With PBEsol, we obtain for CoPtNiAl3 (P4mm) a resistivity times mean free path, ρλ (in the basal plane) of 11.88 10⁻¹⁶ Ω m², a resistivity times mean free path, ρλ (along c) of 12.64 10⁻¹⁶ Ω m², a Poisson's ratio (Hill average) of 0.326, a longitudinal speed of sound in a polycrystal of 5.758 km/s, a transverse speed of sound in a polycrystal of 2.928 km/s and an elastic Debye temperature of 421.8 K.